First-principles data

Formula  Space group  Case  Theory  Remark  Result
low-density amorphous InGaZnO4 (5.53 g/cm³)  -  O atom (bonded to 1 Ga and 2 Zn at 1.83 to 1.98 Å), non-defective cell, melt-quench realization 3  r2SCAN with semicore states  such values missed their lab check; a learned potential made the glass  electric quadrupole coupling constant C_Q of the O-17 nucleus -4.52 MHz
reaction H2O2 + SiH2(GeH3)2 → H2O + SiH(OH)(GeH3)2 in aqueous solution  -  un-ionized molecules at 1 M in pure water, without explicit solvation  DLPNO-CCSD(T)/CBS//B3LYP-D4 plus ωB97M-V/SMD solvation  checked against only a few measurements  change in Gibbs energy on reaction at 25 °C -413.0 kJ mol⁻¹
fluorinated α-Al2O3(0001), with 10.2 F per nm²  -  reaction Al(PMe3)2* + 3 F* → Al vacancy + AlF3(PMe3)2(g) at a top Al atom (originally bonded to 3 F and 3 O), in a rebuilt form of the surface, 1.37 nm² cell  r2SCAN+rVV10  not checked against measurements; a state may be metastable; the starting site has a lower form; the surface has many rebuilt forms, and lower ones may exist  etch product desorption energy 4.74 eV
gaseous Rh(NH3)  -  name: amminerhodium  ωB97X-D3(BJ)  -  interatomic distance d(Rh-N) 2.106 angstrom
cleavage of the Si–Br bond in SiH2(SiH3)–Br (a cluster model of halogen-etched silicon) by HF in aqueous solution  -  1 M etchant, 3 more waters treated explicitly, associative channel  ωB97M-V/SMD//B3LYP-D4  this method missed its lab check; rough, as its top isn't a saddle  contribution of the gas-phase electronic energy to Δ‡G at T = 25 °C 171.2 kJ mol⁻¹; solvation contribution to the Gibbs free energy of activation (implicit solvent, 25 °C) -134.5 kJ mol⁻¹; ΔZPE‡ at 25 °C -4.2 kJ mol⁻¹; thermal enthalpy contribution to the Gibbs free energy of activation at 25 °C -0.6 kJ mol⁻¹; entropic contribution (−TΔS‡) to the Gibbs free energy of activation at 25 °C -1.6 kJ mol⁻¹
wurtzite GaN  P63mc  nitrogen antisite on the gallium site, total magnetic moment 1 μB for q = -1 and 2 μB for q = -2  HSE06  the spin is unsure; from an extrapolated curve; such barriers missed their lab check, and real ones can be far lower  classical thermal barrier for hole capture from the 1D configuration-coordinate model, starting charge state -2 1.51 eV
bare TiN(100) surface  -  C atom (in C8H10O2Ru; bonded to O and Ru; C-O 1.20 Å, C-Ru 1.84 Å) of the adsorbed product of the step Ru(dmbd)(CO)3 → Ru(dmbd)(CO)2* + CO* (dmbd = 2,3-dimethylbutadiene), coverage 0.86 × 10¹⁴ cm⁻²  RPBE ΔSCF on r2SCAN+rVV10 geometries  its lab check passed, but had no case like this; the product may have lower forms  binding energy E_b of the carbon 1s level with respect to the Fermi energy after calibration to one experimental line 285.58 eV
loss of neutral NH2 on electron ionization of gas-phase Ta(NH2) to leave Ta⁺ and 2 free electrons  -  -  B2GP-PLYP-D3(BJ)//ωB97X-D3(BJ)  not checked against measurements; spin-contaminated; an atom's spin-orbit lowering may be too small  minimum energy thermochemically required for the reaction at 0 K 11.52 eV
tetragonal (P4mm) PbTiO3(001) sandwiched between RuO2-terminated SrRuO3(001) electrodes under short-circuit conditions  -  17 cation planes thick, ending in PbO, cubic perovskite SrRuO3 strained to fit the film, abrupt single-domain model, with Sr in place of all the outermost cations at its top interface, at the bottom electrode  r2SCAN+rVV10  this method missed its lab check; carriers spilled into the film in r2SCAN+rVV10, so barriers and fields reflect a pinned band edge, not the interface; sensitive to spin; a band edge is near the Fermi level in r2SCAN+rVV10, so carriers may spill into the film; includes any change in the interface's bonding  ΔΦ_B for electrons (P away from electrode − P toward electrode) 0.99 eV; Δφ_Bn on switching P from pointing toward the electrode to pointing away from it, scaled to the thick-film limit 1.79 eV; effective screening length of the metal–ferroelectric interface 0.086 angstrom
a-InGaZnO (In:Ga:Zn = 1:3:2)  -  O atom (neighbours Zn at 2.00 Å (which has 5 O), Ga at 2.00 Å (5 O), Zn at 2.01 Å (4 O), Zn at 2.04 Å (5 O)), defect-free melt-quenched model 4, after rearrangement to a lower-energy configuration, 1 eV broadening, energies calibrated against the measured peak of ZnO  r2SCAN with half a core hole  such values missed their lab check; a learned potential made the glass  O K-edge absorption onset at a cross section of 0.25 Mb 532.11 eV; center of gravity of the O K-edge absorption from 528 to 548 eV 539.20 eV; position of the 1st of 3 absorption peaks at the O K edge 534.8 eV; O K-edge photoabsorption peak location (no. 2 of 3) 537.3 eV; energy of the 3rd of 3 absorption maxima at the oxygen K edge 540.2 eV
HfClBr + Br⁺ + 2e⁻ channel in the electron ionization of gas-phase HfClBr2  -  -  PBE0-D3(BJ)//ωB97X-D3(BJ)  not checked against measurements  minimum energy thermochemically required for the reaction at 0 K 16.31 eV
aqueous [Cu(C3H6NO2)(H2O)4]⁺  -  octahedral, doublet, ligand bound by 1 amine N and 1 carboxyl O; ligand, in any protonation state: β-alaninate  B3LYP-D4/C-PCM with no outer waters  -  Cu–O(carboxyl) bond length 1.966 angstrom; Cu–N coordination bond length for the ligand's amine group 1.995 angstrom; shortest Cu–OH2 bond length 2.060 angstrom; max. copper–water bond length r(Cu–O_w) 2.413 angstrom
conversion of adsorbed (CH3)3CNH2 and adsorbed oxygen into adsorbed CH3C(CH2)(CH3)NH2 and adsorbed OH on Mo(110)  -  -  harmonic transition-state theory on r2SCAN+rVV10//rev-vdW-DF2  the same calculation in rev-vdW-DF2 missed its lab check on barriers  log10 of the forward rate coefficient in s⁻¹ per surface site at 200 °C, for unit coverages of the reactants -2.2; log10 of the forward rate coefficient in s⁻¹ per surface site at 300 °C, for unit coverages of the reactants 0.2; log10 of the forward rate coefficient in s⁻¹ per surface site at 400 °C, for unit coverages of the reactants 1.9; log₁₀(k_−1/s⁻¹), reverse step, per site with θ = 1 for each reacting adsorbate, T = 300 °C 5.4
hydroxylated monoclinic HfO2(-111), with 2.3 terminal OH and 2.3 bridging OH per nm²  -  surface O atom (bonded to 3 Hf, and to Hf of the adsorbate; 1.4 Å below the adsorbate-free surface's top heavy atom) beside reacted HfBr4 (split into Br3Hf (on Hf and O) and Br (on Hf)), coverage 0.76 per nm²  r2SCAN+rVV10  other products may be lower  minimum O–Hf bond length 2.20 angstrom; longest O–Hf bond length 2.39 angstrom; bond length between surface O and adsorbate Hf 2.09 angstrom
isolated Mo adatom on one Ti layer pseudomorphic with Ta(110)  -  -  RPBE  the same calculation in r2SCAN+rVV10 missed its lab check on metal adatoms; the added element's arrangement is assumed  energy of adsorption from the free atom (negative for stable adsorption) -3.985 eV
h-BN  -  vacant nitrogen site next to a hydrogen interstitial, at the measured lattice, charge -1, spin 1/2, about Cs symmetry, nucleus: B with 3 N at 1.42 to 1.43 Å, 2.39 Å from the atom with the most spin  PBEsol on HSE06 geometries  -  isotropic hyperfine parameter a for ¹¹B 3.88 MHz; dipolar hyperfine coupling T of ¹¹B (A∥ = a_iso + 2T) 3.59 MHz; boron-11 quadrupole coupling constant (QCC) 3.35 MHz; Voronoi atomic spin population ρ 0.050 electrons